According to r2SCAN meta-GGA, the Mg-Ti-Co compound MgTiCo2 (P4/mmm, #123) has a formation enthalpy of -0.17 eV/atom.
According to r2SCAN meta-GGA, RaNiIO6 (P312) has a Bader volume averaged over Ra sites of 30.0 Å³, a Bader volume averaged over Ni sites of 7.7 Å³, a Bader volume averaged over I sites of 8.7 Å³ and a Bader volume averaged over O sites of 14.8 Å³.
According to r²SCAN shifted to the HSE06 gap, the thallium osmium fluoride Tl2OsF6 (P-3m1, #164) has a no(589 nm) of 1.85 and a refractive index along the c axis at 589 nm of 1.81.
At the HSE06 hybrid DFT level, Rb8CmO6 (P-1) shows a computed Eg^dir of 1.77 eV and a bandgap calculated with spin–orbit coupling (SOC) of 1.59 eV.
According to r2SCAN meta-GGA, the La-Co-Al compound La5CoAl2 (Pbam, #55) has an imaginary part of the interband dielectric function at 0.5 eV of 81, an imaginary part of the interband dielectric function at 0.75 eV of 51, an imaginary part of the interband dielectric function at 1 eV of 36, an imaginary part of the interband dielectric function at 1.25 eV of 34, an imaginary part of the interband dielectric function at 1.5 eV of 26 and an imaginary part of the interband dielectric function at 2 eV of 21.
At the r2SCAN meta-GGA level, the Ru-Zn-Sn compound Ru2ZnSn (Fm-3m, #225) shows an imaginary part of the interband dielectric function at 3 eV of 9.9 and an imaginary part of the interband dielectric function at 5 eV of 4.0.
According to r2SCAN meta-GGA, LaY2Ru (Cmcm) has a local magnetic moment on La of 0.03 Bohr magnetons and a local magnetic moment on Y of 0.03 Bohr magnetons.
According to r²SCAN+rVV10, In5Bi3 (I4/mcm) has a real dielectric function ε1(633 nm) of -35 and an imaginary relative permittivity (2nk) at 633 nm of 28.
According to r2SCAN meta-GGA, Ca3Rh6P5 (Pmmn) has a volume of 16.3 Å³ per atom.
At the r2SCAN meta-GGA level, the Np-Cd compound NpCd11 (Pm-3m, #221) shows a Np 6d orbital occupancy per atom of 3.2, an occupied Np 6d band center relative to the Fermi level of -1.99 eV, a Np 5f orbital occupancy per atom of 4.2, an occupied Np 5f band center relative to the Fermi level of -1.34 eV, a Cd 4d orbital occupancy per atom of 10 and an occupied Cd 4d band center relative to the Fermi level of -9.31 eV.
At the r2SCAN meta-GGA level, Mg6IrAg3 (P21/m) shows an average net Bader charge per Mg atom of 1.51 e, an average net Bader charge per Ir atom of -3.67 e and an average net Bader charge per Ag atom of -1.80 e.
At the r²SCAN+rVV10 level, NaAcOBr2 (P4/nmm, #129) shows an Ac 6d orbital occupancy per atom of 1.2, a centre of gravity of the occupied Ac 6d states with respect to the top of the valence band of -1.87 eV, an Ac 5f orbital occupancy per atom of 0.4, a centre of gravity of the occupied Ac 5f states with respect to the top of the valence band of -1.26 eV, an O 2p orbital occupancy per atom of 4.6 and a centre of gravity of the occupied O 2p states with respect to the top of the valence band of -1.15 eV.
According to r2SCAN meta-GGA, the Y-Ir-Pd compound Y8IrPd2 (C2/m, #12) has a Vzz(Pd) of -9.03 ×10²¹ V/m², an asymmetry parameter of the electric field gradient at Pd of 0.43, an absolute value of the nuclear quadrupole coupling constant of palladium of 144 MHz and a highest nuclear quadrupole resonance frequency of palladium of 41.8 MHz.
At the r2SCAN meta-GGA level, the V-Cr compound V4Cr3 (R-3m, #166) shows a Fermi-level DOS projected onto V 3d orbitals (per eV per V atom) of 0.89 and a Fermi-level DOS projected onto Cr 3d orbitals (per eV per Cr atom) of 0.65.
According to r2SCAN meta-GGA, Sc8FeAl2 (C2/m) has a Bader volume averaged over Sc sites of 16.9 Å³, a Bader volume averaged over Fe sites of 30.3 Å³ and a Bader volume averaged over Al sites of 35.1 Å³.
At the r2SCAN meta-GGA level, Nb2Mo4Si5 (Ibam) shows an imaginary part of the interband dielectric function at 3 eV of 18 and an imaginary part of the interband dielectric function at 5 eV of 12.
At the r2SCAN meta-GGA level, the palladium sulfide Pd5S2 (C2/c, #15) shows a DOS at EF of 0.54 per eV per atom.
At the r2SCAN meta-GGA level, GdZn2 (Imma) shows a reflectivity (450 nm) of 44 %, a reflectivity (550 nm) of 55 %, a reflectivity (633 nm) of 59 % and a reflectivity (650 nm) of 59 %.
According to r²SCAN+rVV10, C10H18N8NiO2 (P-1) has a ratio of bulk modulus to shear modulus of 2.18, a longitudinal speed of sound of 3.71 km/s, a shear wave velocity of 1.98 km/s, a Debye sound velocity vD of 2.21 km/s, a Debye temperature TD of 325 K and a minimum lattice thermal conductivity of 1.0 W/(m K).
According to r2SCAN meta-GGA, the Y-Pd-Cu compound Y2Pd2Cu3 (C2/m, #12) has a C11 of 165 GPa, a C12 of 81.5 GPa, a C13 of 73.8 GPa, a C22 of 161 GPa, a C23 of 102 GPa and a C33 of 140 GPa.
At the r²SCAN+rVV10 level, the cesium cadmium uranium sulfide Cs2CdU3S8 (R3m, #160) shows a magnetisation μ0M of 0.15 T.
According to r2SCAN meta-GGA, Au2Al (Pnma) has an elastic shear modulus of 36.7 GPa, a Young's modulus E of 101 GPa, a lateral contraction ratio ν of 0.38, a volumetric mass density of 14.1 g/cm^3, an inverse volume compressibility of 135 GPa and a universal anisotropy index A^U of 0.44.
At the r²SCAN+U level, HgFeHF6 (P1, #1) shows a separation of the two highest valence bands in the VBM spin channel of 0.27 eV.
According to r2SCAN meta-GGA, the Ca-Pt-Sn-Bi compound Ca2Pt4Sn3Bi (P-4m2, #115) has a width of the photon-energy range with hyperbolic dispersion of 0.00 eV and a mean ε2 over 800–2500 nm (interband only, no Drude term) of 40.